Simulation summary

compound, theory, remark, activation barrier from the separately adsorbed reactants [eV]
elementary step N2H4* + Br* → NH2NH* + HBr* on Mo(110), r²SCAN+rVV10//rev-vdW-DF2, "the same calculation in rev-vdW-DF2 missed its lab check; only an estimate, as no saddle converged", 2.03
elementary step CHCHCCHCHC* + O* → CCHCHCCHC* + OH* on Ru(10-11), RPBE//rev-vdW-DF2, -, 1.54